Computed values

crystal, system, theory, remark, electronic energy of the quartet relative to the sextet [eV]
gaseous Fe(acac), name: (acetylacetonato)iron, ωB97M-V//ωB97X-D3(BJ), a ground state's spin is unsure, -0.03
gaseous ReBr3⁻, "sextet, anion of: rhenium tribromide", r²SCAN-D4//ωB97X-D3(BJ), -, 0.22